Crystal & System & Method & Remark & out-of-plane IR intensity per cell [km/mol] \\
\hline
SiO$_2$(101) (α-cristobalite, 4.9 single silanols/nm²) & band of the Hf-O stretch of OH bonded to Hf (mixed with the motion of the slab's own bonds; the highest in wavenumber of 3 such; one mode per cell) at the reacting site before the step Hf-O-H* + ZrCl4 → Hf-O-ZrCl3* + HCl (earlier: HfCl4 binds at O-H and loses Cl as HCl, then H2O replaces the grafted group's Cl with OH, releasing HCl (three times)), lateral cell size 1.6 nm² & rev-vdW-DF2 & not checked against measurements; less sure, as it couples to atoms that were held & 7.9 \\